[HSE06] titanium in place of silicon close to where SiO2 meets the polar surfaces of the 4H polytype of SiC, in 4H-SiC at a depth of 1.3 Å from its C-face (000-1) interface with SiO2 (no. 2), 4 C in the site's first shell (remark: one site in one model; this method missed its lab check): isotropic part of the C-13 hyperfine tensor on the atom with the most spin, charge state +1 = 26.9 MHz